DFT results

compound, case, method, remark, Bader charge of O (ground state) [e], "Bader charge of O (with the core hole, counting its charge) [e]", adsorbate's gain of Bader electrons with the core hole (which overstates the charge transfer)
hydroxylated m-ZrO2(-111) slab with 4.5 bridge-bonded OH per nm² of surface, "O atom (bonded to H and C, and to Zr of the surface; donating an H bond to O) of intact adsorbed MeOH, coverage 0.75 per nm²", r2SCAN on r2SCAN+rVV10 geometries, a bond of the surface opens, -1.27, -0.76, 0.23